Compound	System	Functional	Remark	Result
amorphous HfO2 with 6.7 OH per nm²	reaction GaCl3 → GaCl2* + Cl*, 1.19 nm² cell, gas at 10 Pa	transition-state theory on r2SCAN+rVV10	this method missed its lab check on sticking probabilities; includes a surface proton's move; one patch of a glass that a learned potential made	log10 of the prefactor of the reaction from the adsorbed state in s⁻¹ at 250 °C 12.3
bare tungsten(110)	reaction MoCp2H2 → MoH(C5H5)2* + H* (MoCp2H2 = bis(cyclopentadienyl)dihydridomolybdenum) at a full inhibitor layer of butanethiol (bound by BuSH → C4H9S* + ½ H2; 6.1 per nm²), less one molecule per cell,, in-plane cell area 1.48 nm²	rev-vdW-DF2//r2SCAN+rVV10	not checked against measurements; other bonds change too; the inhibitors move aside, over an unknown barrier; the reference layer relaxed to a lower form	E(adsorbed products) − E(separated reactants) 0.46 eV
clean (100)-oriented TiN surface	reaction 2 PC4H10O3* → PC4H10O2* + PC4H9O3* + HO* at a full inhibitor layer of butylphosphonic acid (bound by BuPO3H2 → PC4H10O3* + ½ H2; 5.6 per nm²), in-plane cell area 1.78 nm²	transition-state theory on optB88-vdW//r2SCAN+rVV10	r2SCAN+rVV10 missed its lab check on layers' densities and losses; faster ways of decomposing weren't searched; other bonds change too; the product can fall back, so it assumes a further step that takes 1 s; the products may lie far above their lowest places; with estimated vibrations	base-10 logarithm of the per-site net rate in s⁻¹ at 150 °C, assuming no competing reactions -29.1; base-10 logarithm of the per-site net rate in s⁻¹ at 250 °C, assuming no competing reactions -23.5; base-10 logarithm of the per-site net rate in s⁻¹ at 350 °C, assuming no competing reactions -19.8; base-10 logarithm of the per-site net rate in s⁻¹ at 450 °C, assuming no competing reactions -17.1
clean (110)-oriented NiAl surface	reaction MoO2Cl2 → MoO2Cl2* (between the inhibitors) at a full inhibitor layer of butanethiol (bound by BuSH → C4H9S* + ½ H2; 6.5 per nm²), less one molecule per cell,, 0.92 nm² supercell, gas pressure 10 Pa	transition-state theory on optB88-vdW//r2SCAN+rVV10	not checked against measurements; from a constrained structure, not a true saddle; the adsorbed precursor is ionized, so this holds only at about one per cell; the reference layer relaxed to a lower form; the top may be a constrained point on the way into the layer; with estimated vibrations	base-10 logarithm of the per-site net rate in s⁻¹ at 250 °C, assuming no competing reactions -0.7; base-10 logarithm of the per-site net rate in s⁻¹ at 400 °C, assuming no competing reactions -0.7; base-10 logarithm of the per-site net rate in s⁻¹ at 550 °C, assuming no competing reactions -1.9
amorphous SiO2 with 4.1 OH per nm²	HfCl4 adsorbed on a full inhibitor layer of (tert-butyl)(dimethylamino)dimethylsilane (bound by SiMe2(tBu)(NMe2) + H* → SiC6H15* + C2H7N; 2.1 per nm²), 1.45 nm² cell	optB88-vdW//r2SCAN+rVV10	not checked against measurements; one patch of a glass that a learned potential made; the slab has a lower form	molecular ΔE_ads (negative for binding) -0.86 eV
bare platinum(111)	reaction C5H7O2* + H2O → Hacac + OH* at a full inhibitor layer of acetylacetone (enol) (bound by Hacac → C5H7O2* + ½ H2; 2.4 per nm²), in-plane cell area 1.67 nm²	rev-vdW-DF2//r2SCAN+rVV10	r2SCAN+rVV10 missed its lab check on layers' densities and losses; a higher saddle may lie on the way	energy barrier with respect to the adsorbed state 1.44 eV; ΔE‡ relative to the separated reactants 1.10 eV
clean distorted cubic-phase TaN(100)	reaction [C4H9O3P]H* + MoCl5 → [C4H9O3P]MoCl4* + HCl at a full inhibitor layer of butylphosphonic acid (bound by BuPO3H2 → PC4H10O3* + ½ H2; 5.2 per nm²), in-plane cell area 1.54 nm²	rev-vdW-DF2//r2SCAN+rVV10	not checked against measurements; its electronic state is in doubt; the adsorbed precursor is ionized, so this holds only at about one per cell; the ideal slab's distortion is peculiar to this cell	energy barrier with respect to the adsorbed state 2.98 eV
amorphous WO3 with 4.1 OH per nm² (a model of tungsten's native oxide), carrying the product of Mo(PhEt)2 → Mo(PhEt)* + PhEt	reaction Mo(PhEt)* + H2 → MoH(PhEt·H)*, in-plane cell area 1.46 nm²	optB88-vdW//r2SCAN+rVV10	not checked against measurements; a higher saddle may lie on the way; a lower path may exist; one patch of a glass that a learned potential made; the precursor's own reaction is doubtful	energy barrier with respect to the adsorbed state 0.57 eV; ΔE‡ relative to the separated reactants 0.42 eV
bare Ru(0001)	RuO4 adsorbed on a full inhibitor layer of butyltrihydroxysilane (bound by Si(nBu)(OH)3 → SiC4H11O3* + ½ H2; 5.1 per nm²), less one molecule per cell,, 1.57 nm² cell	r2SCAN+rVV10	the adsorbed precursor is ionized, so this holds only at about one per cell; the reference layer relaxed to a lower form	d_min(Ru_molecule–H_inhibitor) 2.87 Å; vertical position of the precursor's Ru atom relative to the topmost non-hydrogen atom of the unperturbed layer, positive above -0.1 Å; net QTAIM (Bader) charge of the adsorbed species -0.63 e
a-Si3N4 surface bearing 4.3 NH2 groups and 4.3 NH groups per nm²	reaction N-H* + Ir(MeCp)(chd) → N-Ir(MeCp)(chd·H)* (Ir(MeCp)(chd) = (1,3-cyclohexadiene)(methylcyclopentadienyl)iridium), in-plane cell area 1.16 nm²	r2SCAN+rVV10	not checked against measurements; its edge-sharing tetrahedra may be unusually reactive; one patch of a glass that a learned potential made; the slab has a lower form	ΔE_rxn (separated reactants → adsorbed products, surface annealed) 0.08 eV
Si(100)-(2×1), with one H on each dimer atom	bis(acetylacetonato)dicarbonylruthenium adsorbed, 2.36 nm² cell, gas at 10 Pa	transition-state theory on HSE06-D3(BJ)//r2SCAN+rVV10	not checked against measurements	base-10 logarithm of the equilibrium fractional coverage of the intact adsorbate at 250 °C, without reactions -8.8
hydroxylated m-ZrO2(-111) surface (4.5 bridging OH/nm²)	(2,4-dimethylpentadienyl)(ethylcyclopentadienyl)ruthenium adsorbed, in-plane cell area 1.33 nm²	r2SCAN+rVV10	not checked against measurements	molecular ΔE_ads (negative for binding) -1.05 eV
bare copper(111)	full inhibitor layer of isopropanol (bound by iPrOH → C3H7O* + ½ H2), lateral cell area 1.48 nm², 3.4 molecules per square nanometre	r2SCAN+rVV10	-	electron work function 3.33 eV
wurtzite CoO(0001) with 5.7 bridging OH per nm² (a model of cobalt's native oxide)	reaction Ru(tmm)(CO)3 → Ru(tmm)(CO)2* + CO (Ru(tmm)(CO)3 = tricarbonyl(trimethylenemethane)ruthenium) at a full inhibitor layer of butylphosphonic acid (bound by BuPO3H2 → PC4H10O3* + H*; 2.8 per nm²), less one molecule per cell,, 1.40 nm² cell	HSE06-D3(BJ)//r2SCAN+rVV10	not checked against measurements; a product has no bond to the surface, and might desorb	E(adsorbed products) − E(separated reactants) 0.50 eV
amorphous Al2O3 with 7.2 OH per 100 Å² of surface	MoCl5 adsorbed on a full inhibitor layer of FC6H4NH2 (bound by FC6H4NH2 + OH* → C6H5NF* + H2O; 3.6 per nm²), less one molecule per cell,, in-plane cell area 1.11 nm²	transition-state theory on rev-vdW-DF2//r2SCAN+rVV10	not checked against measurements; one patch of a glass that a learned potential made; the slab has a lower form; with estimated vibrations	log10(k_des/s⁻¹) for molecular desorption at 250 °C 11.7
germanium (100) surface, 2×1 dimer reconstruction, with one hydrogen atom on each dimer atom	reaction Ge-H* + Si2H6 → Ge-SiH2(SiH3)* + H2, 1.28 nm² supercell, gas pressure 10 Pa	transition-state theory on optB88-vdW//r2SCAN+rVV10	r2SCAN+rVV10 missed its lab check on sticking probabilities; other bonds change too	base-10 logarithm of the per-site net rate in s⁻¹ at 150 °C, assuming no competing reactions -11.9; base-10 logarithm of the per-site net rate in s⁻¹ at 250 °C, assuming no competing reactions -9.3; base-10 logarithm of the per-site net rate in s⁻¹ at 350 °C, assuming no competing reactions -7.5; base-10 logarithm of the per-site net rate in s⁻¹ at 450 °C, assuming no competing reactions -6.2
bare Co(0001)	reaction C4H7O* + H2O → butanal + OH* at a full inhibitor layer of butanal (bound by butanal → C4H7O* + ½ H2; 6.1 per nm²), 1.47 nm² cell, gas at 10 Pa	transition-state theory on r2SCAN+rVV10	this method missed its lab check on layers' densities and losses; a higher saddle may lie on the way	common logarithm of the rate coefficient for the reverse process (per second) at 250 °C 3.1; log10 of the fraction of impinging molecules that react at 250 °C -15.6
amorphous TiO2 with 4.1 OH per nm²	inhibitor layer of trimethoxy(propyl)silane (bound by Si(nPr)(OMe)3 + H* → SiC5H13O2* + CH4O), 1.46 nm² cell	ωB97M-V//r2SCAN+rVV10	r2SCAN+rVV10 missed its lab check on layers' densities and losses; one patch of a glass that a learned potential made; sensitive to the site	coverage at saturation, defined by site exhaustion or by further molecules gaining over 0.9 eV less than the first 2.0 molecules per nm²